Computed values

According to PBEsol, Ti₄WC₄N (R-3m) has a volume of 10 A^3/atom.
At the rMS-RPBEl level, CrAl (Fd-3m) (biaxial ε_∥ = +1.5%, (110) plane) shows a net magnetic moment μ of 0.0 μB per atom.
According to r²SCAN, LiAgIn₂Se₄ (I-4) has a volume of 27 A^3/atom.
According to PET-OMat-S (machine-learned potential), Ti₂TaVN₂ (P4mm) (remark: without LO-TO splitting) has a highest Γ-point phonon frequency of 634 cm^-1.
At the r²SCAN level, Cu₈In₂SnPbSb₄ (Cmmm) (cell parameters taken from Au₈In₂SnPbSb₄) shows a computed VBM–CBM gap of 0.0 eV.
At the AM05 level, C2H6Hg (P21/c) shows a CBM effective mass of 0.88 mₑ.
According to SG4, PuRh3 (Pm-3m) has a lowest q = 0 optical phonon frequency ν_opt (minus sign if imaginary) of 103.2 cm^-1.
According to PBEsol, Mo₃IrN (Pm-3m) (cell parameters taken from Cr₃IrN) has an incompressibility of 758 GPa.